Computed values

When Ti2VGa [P42/mmc, tetragonal] is calculated with r2SCAN, the electronic DOS at the Fermi energy is 1.04 per eV per atom.